Computed values

SnHfGeSiO8 (Imm2) was studied in WC, where its theoretical VBM–CBM gap equals 2.08 eV.